Calculated properties

At the r2SCAN level, Sc$_{2}$Mg$_{2}$Ag$_{2}$AuZn (P$\bar{4}$m2) shows a N(E$_{F}$) with SOC of 0.55 per eV per atom. According to r2SCAN, ScCoPtGa (F$\bar{4}$3m) has a N(E$_{F}$) with SOC of 0.26 per eV per atom. According to r2SCAN, La$_{6}$Mg$_{5}$Sn (Cmmm) has a N(E$_{F}$) with SOC of 1.02 per eV per atom. At the r2SCAN level, Y$_{2}$ScCSb (P4/mmm) shows a N(E$_{F}$) with SOC of 0.65 per eV per atom. At the r2SCAN level, NbPt$_{6}$Ag (P4/mmm) shows a N(E$_{F}$) with SOC of 0.77 per eV per atom. According to r2SCAN, Ca4AuBi (P21/m) has a N(E$_{F}$) with SOC of 0.33 per eV per atom. At the r2SCAN level, Ca$_{3}$Rh$_{2}$Au (P4/mmm) shows a N(E$_{F}$) with SOC of 0.40 per eV per atom. At the r2SCAN+rVV10 level, ZrSnSe$_{4}$ (P2/m) shows a N(E$_{F}$) with SOC of 0.15 per eV per atom. According to r2SCAN, MgAu$_{10}$ (C2/m) has a N(E$_{F}$) with SOC of 0.27 per eV per atom. According to r2SCAN, Y$_{4}$Cu$_{2}$AuSb$_{8}$ (I$\bar{4}$2m) has a N(E$_{F}$) with SOC of 0.25 per eV per atom. According to r2SCAN+rVV10, AgBi$_{2}$SbTe$_{4}$ (P2/m) has a N(E$_{F}$) with SOC of 0.30 per eV per atom. According to r2SCAN, HfTi2Pd (P4mm) has a N(E$_{F}$) with SOC of 0.93 per eV per atom. At the r2SCAN level, NiAuGa$_{4}$ (P4/mmm) shows a N(E$_{F}$) with SOC of 0.31 per eV per atom. According to r2SCAN+rVV10, La$_{2}$CuSb$_{4}$ (P$\bar{4}$m2) has a N(E$_{F}$) with SOC of 0.36 per eV per atom. At the r2SCAN level, TaFeNi (Imma) shows a N(E$_{F}$) with SOC of 1.17 per eV per atom and a cohesive energy including spin-orbit coupling of 5.69 eV atom⁻¹. At the r2SCAN level, Ni3PtZn4 (Pmmm) shows a N(E$_{F}$) with SOC of 0.27 per eV per atom and a cohesive energy including spin-orbit coupling of 3.42 eV atom⁻¹. According to r2SCAN, La2Pt4AgGa3 (P-4m2) has a N(E$_{F}$) with SOC of 0.39 per eV per atom. According to r2SCAN, TaNi2Ru (P4/mmm) has a N(E$_{F}$) with SOC of 0.65 per eV per atom and a cohesive energy including spin-orbit coupling of 6.01 eV atom⁻¹. At the r2SCAN+rVV10 level, Ba2Pd4SnBi3 (P-4m2) shows a N(E$_{F}$) with SOC of 0.53 per eV per atom. At the r2SCAN level, Fe$_{2}$CoPt (I4/mmm) shows a N(E$_{F}$) with SOC of 0.66 per eV per atom and a cohesive energy including spin-orbit coupling of 4.92 eV atom⁻¹. According to r2SCAN, Au$_{7}$GaSn$_{2}$Sb$_{2}$ (I4/mmm) has a N(E$_{F}$) with SOC of 0.39 per eV per atom. At the r2SCAN level, Mg4IrCu (I422) shows a N(E$_{F}$) with SOC of 0.19 per eV per atom and a cohesive energy including spin-orbit coupling of 3.13 eV atom⁻¹. According to r2SCAN+rVV10, InAlBi$_{2}$ (I$\bar{4}$2d) has a N(E$_{F}$) with SOC of 0.02 per eV per atom. At the r2SCAN level, Mg$_{4}$RhIrSn$_{2}$ (P$\bar{6}$m2) shows a N(E$_{F}$) with SOC of 0.35 per eV per atom. At the r2SCAN level, HfPd6Pt (P4/mmm) shows a N(E$_{F}$) with SOC of 0.86 per eV per atom. According to r2SCAN, La2GdMg3Rh2Pt (Amm2) has a N(E$_{F}$) with SOC of 0.55 per eV per atom. According to r2SCAN+rVV10, BaIn6Bi2 (P4/mmm) has a N(E$_{F}$) with SOC of 0.50 per eV per atom. According to r2SCAN, TaCu$_{4}$Zn$_{5}$ (P4/mmm) has a N(E$_{F}$) with SOC of 0.26 per eV per atom and a cohesive energy including spin-orbit coupling of 3.14 eV atom⁻¹. According to r2SCAN, Mg$_{3}$Rh$_{4}$Sn (R$\bar{3}$m) has a N(E$_{F}$) with SOC of 0.32 per eV per atom. According to r2SCAN+rVV10, Ge$_{4}$Te$_{2}$SeS (Fmm2) has a N(E$_{F}$) with SOC of 0.004 per eV per atom. At the r2SCAN+U level, Cu$_{3}$Mn$_{3}$Te$_{2}$O$_{16}$ (Cm) shows a N(E$_{F}$) with SOC of 0.13 per eV per atom. According to r2SCAN, La$_{2}$RhPd$_{3}$Sn$_{2}$ (P3m1) has a N(E$_{F}$) with SOC of 0.61 per eV per atom.